r2SCAN+rVV10 run on amorphous Al2O3, reaction Al-O + HF → Al-F + H-O of one molecule with one Al-O bond, at one 1.74 Å bond picked as typical, with the attacked Al bonded to 4 O, and the leaving O to 3 Al at angles of 114° and 116° to the bond, in the product (remark: a learned potential made the glass; other bonds change too; the molecule splits at another bond first; the attacked bond doesn't fully break) finished: distance from the attacked Al to the leaving O = 1.85 Å, distance from the attacked Al to the molecule's F = 1.73 Å, distance from the molecule's F to the transferred H = 3.35 Å, distance from the leaving O to the transferred H = 0.98 Å
rev-vdW-DF2 run on clean Si0.5Ge0.5(001)-2×1, band of the rock of AsH2 bonded to Si (one mode per cell) at the reacting site after the step AsH3(g) → AsH2* + H* (at the two atoms of one dimer (bare Si and bare Si)), computational cell 2.5 nm² in area (remark: not checked against measurements; the product may have lower forms) finished: infrared intensity (per cell, field normal to the surface) = 2.9 km/mol
transition-state theory on PBE0-D3(BJ) run on gas-phase reaction SiMe3(OMe) + HF → SiMe2F(OMe) + CH4 (remark: not checked against measurements; the barrier from the reactants' complex may be much higher) finished: log10 of the rate per molecule in s⁻¹ under 100 Pa of the co-reactant (200 °C) = -11.3, log10 of the rate per molecule in s⁻¹ under 100 Pa of the co-reactant (300 °C) = -8.9, log10 of the rate per molecule in s⁻¹ under 100 Pa of the co-reactant (400 °C) = -7.2
BEEF-vdW on rescaled rev-vdW-DF2 geometries run on B in place of one Ti atom 0.2 Å below the TiN(100) surface, off-site relaxation of B (remark: the same calculation in rev-vdW-DF2 missed its lab check on pure metals; run without spin, though it may be magnetic; reference state: run without spin, though it may be magnetic) finished: segregation energy (from the like site 4.2 Å deep, negative if this site is favored) = -0.29 eV
r2SCAN+rVV10 run on wurtzite GaN containing 33.3 at.% indium relative to total cations, (0001) epitaxial film, +2% biaxial strain, alloy modeled by one Ga32In16N48 SQS, polarization reversal of 48 formula units along the lowest path found without constraints (remark: not checked against measurements) finished: switching barrier = 100.8 meV per formula unit
DFT (PBEsol) run on Cu substituting for Co at the coincidence interface of Si-terminated CoSi2(111) with Ta-terminated WC-type TaN(0001), interfacial solute density of one atom per 0.86 nm², 7:12 surface cells in coincidence at 10.9°, TaN side strained by -2.2% and -2.2% (remark: not checked against measurements; an idealized interface, with no sites tried inside the TaN) finished: segregation energy from a substitutional site in bulk CoSi2 (negative if bound) (most stable site) = 0.03 eV
ωB97M-V//ωB97X-D3(BJ) run on gaseous Zr(OEt)2, name: diethoxozirconium finished: Zr 5s share of the extra electron's orbital in the relaxed anion = 68 %, Zr 4d share of the extra electron's orbital in the relaxed anion = 24 %, share of the extra electron's orbital in the relaxed anion that lies outside the free atoms' occupied shells = 6 %, root-mean-square radius of the extra electron's orbital in the relaxed anion = 2.6 Å
DD-RSH-CAM (Thomas-Fermi range) run on amorphous SnO2 (remark: a learned potential made the glass; not checked against measurements; this method's gaps are too wide, to judge by measurements on In-Ga-Zn oxides; larger cells give narrower gaps) finished: calculated gap with tail states = 3.57 eV
r2SCAN ΔSCF run on InGaZnO4 quenched into the amorphous state at 3 K ps⁻¹, In atom (with a share of the trapped electrons; neighbours O at 2.17, 2.20 and 2.31 Å; nearest metal In at 3.01 Å; 1.66 Å from the defect) at an O vacancy (charge 0; the missing O was bonded to 3 In; nearest metals In at 1.7 Å, In at 2.1 Å, In at 2.4 Å, Ga at 2.9 Å and Ga at 3.5 Å) (remark: not checked against measurements; a learned potential made the glass) finished: core-level In 3d binding-energy shift (relative to its element's mean in the defect-free film) = -0.17 eV
r2SCAN with HSE06 band edges run on zinc blende boron monophosphide [F-43m, no. 216], Ta(i) (remark: a lower state may be missing) finished: zero phonon line (hole capture at charge 0) = 1.22 eV, relaxation energy (hole capture at charge 0) = 0.08 eV, emission width at 300 K (hole capture at charge 0) = 0.15 eV
rev-vdW-DF2 run on surface reaction CCHCHCO_ads → CCCHCO_ads + H_ads on single-crystal Mo(110) finished: C-H distance in the transition state (breaking bond) = 1.53 Å, magnitude of the transition state's imaginary frequency (rigid slab) = 999 cm-1, net Bader charge on the adsorbate in the transition state = -2.24 e, zero-point correction to the forward barrier = -0.19 eV
r2SCAN ΔSCF on r2SCAN+rVV10 geometries run on clean (100) facet of the cubic polymorph of TaN (distorted structure), F atom (in C4F2; bonded to C; one of 2 alike) of reacted hexafluorobutadiene (split into C4F2 (on N and Ta) and 4 × F (on Ta)), adsorption density 0.65 nm⁻² (remark: its lab check passed, but had no case like this; the thin slab distorts; the surface is metastable, as it has a lower form; the slab is probably too thin, so it may be 0.4 eV off; other products may be lower) finished: core-level F 1s binding energy (from the Fermi level, calibrated to one measured line) = 686.47 eV